Calculated properties

CsRbLu2Se4 (P-1, no. 2) (chemically ordered, P-1) was studied in SevenNet-l3i5 (machine-learned potential), where its energy of formation equals -1.71 eV per atom.